[DFT-r2SCAN] hexagonal Ti (P6₃/mmc, hexagonal), freestanding 0.61-nm-diameter nanowire oriented along the [21̄1̄0] direction, 5 atoms per period (remark: partly reconstructed from the ideal cut; magnetic here, unlike the bulk, perhaps spuriously): mean change in bond length after relaxation, relative to the as-cut structure = -3.7 %, largest center-to-center distance between atoms across the nanowire = 4.5 angstrom